First-principles data

formula & space group & system & functional & remark & result \\
\hline
gaseous RhI(CO)3⁺ & - & doublet, cation of: tricarbonyliodorhodium & ωB97X-D3(BJ) & - & Hirshfeld charge of the rhodium atom 0.34 e; Hirshfeld charge of the iodine atom 0.17 e; algebraically smallest Hirshfeld charge of an individual carbon monoxide ligand 0.16 e; highest sum of the C and O Hirshfeld charges within one carbonyl ligand 0.17 e; Hirshfeld spin on Rh 0.49; Hirshfeld spin on I 0.49 \\
diamond cubic silicon & - & nearest-neighbor Ge(Si)–V(Si) pair, total magnetization (μB): 1 for q = -1, 0 for q = -2, metastable minimum for q = -1 & r²SCAN & one charge would lose its carrier to a band; this method missed its lab check & (-1/-2) defect level above the top of the valence band 0.78 eV; (-1/-2) defect level below the bottom of the conduction band 0.00 eV \\
amorphous SiO2 with 4.1 Si-CH3 per nm² & - & N atom (in a molecule with no bond to the surface; bonded to H, N and C; donating an H bond to O) of intact adsorbed benzotriazole, coverage 0.69 per nm² & r2SCAN+rVV10 & one small patch, and a learned potential made the glass & d(N–H) 1.01 Å; r(N-N) 1.35 Å; d(N–C) 1.36 Å; donated H-bond length (H···O) 2.19 Å; vertical position with respect to the top non-H surface atom prior to adsorption -2.4 Å \\
titanium silicocarbide & P63/mmc, no. 194 & Ru diffusion via vacancies, substituting for Si, as a complex with a vacant Si site & PBEsol on r2SCAN geometries & the same calculation in r2SCAN missed its lab check; a lower path may be missing; diffusion in real samples may be far faster & diffusion activation energy at the equilibrium vacancy concentration, bulk Si reference 3.18 eV \\